First-principles data

| formula | symmetry | system | functional | shear modulus [GPa] | Young's modulus [GPa] | experimental value |
|---|---|---|---|---|---|---|
| Li4Ca3F10 | Immm | - | r²SCAN | 35 | 88.2 | - |
| Ti$_2$PdO$_6$ | P$\bar{3}$1m, #162 | - | r²SCAN+rVV10 | 40 | 101 | - |
| Pd$_2$Rh$_2$V | Cmcm, #63 | - | r²SCAN | 97 | 254 | - |
| cubic Na$_3$Sb | - | - | r²SCAN | 13.5 | 34 | - |
| cubic perovskite CsCaCl3 | Pm-3m | - | r²SCAN | 16 | 40 | - |
| KAgS | Fddd | - | r²SCAN+rVV10 | 6 | 17 | - |
| CuCsO | Cmcm, #63 | - | r²SCAN+rVV10 | 8 | 21 | - |
| rock-salt NaH | - | - | PBE | 19.4 | 46 | - |
| TaLi$_5$O$_5$ | C2/m, #12 | - | r²SCAN | 75.2 | 184 | - |
| Tl2BaCr2O8 | R-3m | - | r²SCAN+rVV10 | 14 | 39 | - |
| fluorite-type SrCl$_2$ | - | - | r²SCAN+rVV10 | 16 | 42 | shear modulus = 14.41 GPa (fluorite, single crystal, 298 K, isotropic Hill average from single-crystal elastic constants, Brillouin scattering) |
| EuAuGe | P63/mmc | - | r²SCAN | 30 | 78 | - |
| rock-salt TaC | - | - | r²SCAN | 232 | 567 | shear modulus = 221 GPa, Young's modulus = 560 GPa |
| KNaBr2 | R-3m | - | PBE | 8.7 | 22 | - |
| K2NaPuF8 | I4/mmm | - | r²SCAN | 18 | 46 | - |
| TaB | Pnma, #62 | - | PBE | 212 | 510 | - |
| LaB$_3$O$_6$ | P2$_1$, #4 | - | r²SCAN | 113 | 274 | - |
| CsNO$_2$ | Cmcm, #63 | - | r²SCAN+rVV10 | 8 | 22 | - |
| CsBiTe4 | P4/nbm | - | r²SCAN+rVV10 | 10 | 27 | - |
| UCoO$_4$ | Imma, #74 | - | r²SCAN+U | 55 | 143 | - |
| Nb2InC MAX phase | P63/mmc | - | r²SCAN | 104 | 260 | - |
| Co$_3$BO$_6$ | P2$_1$, #4 | - | r²SCAN+U | 116 | 294 | - |
| GaIn$_4$CuNi$_2$ | R$\bar{3}$m, #166 | spin-unpolarized | r²SCAN | 46 | 119 | - |
| rock-salt VN | Fm$\bar{3}$m, #225 | spin-unpolarized | r²SCAN | 170 | 437 | VN (NaCl type, Fm-3m): shear modulus = 142 GPa; VN (cubic, Fm-3m): Young's modulus = 380 GPa (298 K) |
| LaEu2Pt7B2 | R-3m | - | r²SCAN | 66 | 174 | - |
| RhTi$_3$B$_4$ | Pmmm, #47 | - | PBE | 184 | 437 | - |
| Nb5Al4C8 | R-3m | - | r²SCAN | 164 | 402 | - |
| rutile-type VF$_2$ | - | - | PBE | 25 | 69 | - |
| BiGd$_2$ | I4/mmm, #139 | - | r²SCAN | 17 | 47 | - |
| ZnSc$_2$Ge | Fm$\bar{3}$m, #225 | - | r²SCAN | 26 | 71 | - |
| GaMnRh$_2$ | Fm$\bar{3}$m, #225 | - | r²SCAN | 83 | 220 | - |
| PdNiGe$_2$ | Pmc2$_1$, #26 | - | r²SCAN | 60.4 | 159 | - |